Calculated properties

monoclinic Sn2SiS4 (P21, monoclinic) by r2SCAN+rVV10 => formation energy -0.61 eV per atom
monoclinic TlBaLaSc2Se2S4 (Cc, monoclinic) by r2SCAN meta-GGA => formation energy -2.02 eV per atom